PBEsol run on hexagonal Cu₂Pd₃Ba(303̄1) (P6/mmm, #191) finished: surface energy = 1.35 J/m2
r2SCAN+U run on triclinic NiAsO₃(21̄2) (P1, #1) (remark: from the mean of two faces 1.0 eV apart) finished: semilocal electron affinity = 3.86 eV, semilocal ionisation energy = 7.02 eV
r²SCAN run on orthorhombic InNiY₂Ge₅ (Amm2, #38) finished: volume = 20.1 Å³/atom
r²SCAN run on orthorhombic CuY₄S₃ (Cmmm, #65) finished: density = 4.93 g/cm³, energy above competing phases = 35 meV/atom, cohesive energy = 5.40 eV/atom, states at Fermi level = 0.63 per eV per atom
r2SCAN+rVV10 run on orthorhombic tin(II) bromide iodide(102) (Pnma, #62) finished: surface energy = 0.22 J/m2
r2SCAN+rVV10 run on BaCuBi (P63/mmc) finished: energy of formation = -0.68 eV/atom
Slack's formula on r2SCAN's elastic constants run on zircon scandium vanadate finished: lattice thermal conductivity at 300 K by Slack's formula = 2.8 W/(m K)
r²SCAN run on monoclinic Ga₂Ca₂GeO₇(102̄) (P2₁, #4) finished: ionization energy = 6.24 eV
r²SCAN run on tetragonal BaLi₂SiS₄(110) (I4̄2m, #121) finished: surface energy = 0.52 J/m2
r²SCAN run on orthorhombic NiLaGe₂ (Cmcm, #63) finished: volume = 19.3 Å³/atom
r²SCAN run on rhombohedral CuK₃S₂ (R3̄c, #167) finished: depth of the self-trapped hole's level = 0.86 eV, hole self-trapping energy = 0.38 eV
r²SCAN run on monoclinic Cd₅HgO₆(131) (C2/m, #12) finished: surface energy = 0.68 J/m2
r2SCAN+rVV10 run on tetragonal ordered Mg₀.₅Zn₀.₅SnAs₂(102) (I4̄, #82) finished: surface energy = 0.81 J/m2
r²SCAN run on NaTl-type ZnLi (Fd3̄m, #227) finished: shear modulus = 30 GPa, Young's modulus = 75 GPa
r2SCAN+rVV10 run on thortveitite-type magnesium pyrophosphate finished: energy of formation = -2.81 eV/atom
HSE06 run on triclinic Ga₇CuLa₈O₂₄ (P1̄, #2) finished: calculated band gap = 2.75 eV
r2SCAN+U+rVV10 run on orthorhombic MoCa₂O₄ (Pbca, #61) finished: volume = 13.1 Å³/atom
r2SCAN+rVV10 run on 1T-vanadium disulfide (P3̄m1, #164) finished: energy of formation = -1.04 eV/atom
r²SCAN run on rhombohedral Al₂Mo₃Nb₃(101̄0) (R32, #155) finished: surface energy = 2.54 J/m2
r²SCAN run on Mg7ZnSb8F40 (P1) finished: density = 4.25 g/cm³, energy above competing phases = 39 meV/atom, cohesive energy = 4.19 eV/atom
r²SCAN run on tetragonal Ag₃Ca₅ (I4/mcm, #140), neutral Ca-site vacancy (VCa) finished: change of the net moment by a vacancy = 0.00 μB
r2SCAN+rVV10 run on monoclinic V₂Li₆O₇ (C2/c, #15) finished: volume = 8.6 Å³/atom
r²SCAN run on black dioptase (CuSiO3) (R-3) finished: density = 2.98 g/cm³, energy above competing phases = 50 meV/atom, cohesive energy = 5.49 eV/atom
HSE06 run on monoclinic Bi₃AsS₃ (P2₁/m, #11) (remark: without spin-orbit coupling) finished: calculated band gap = 0.69 eV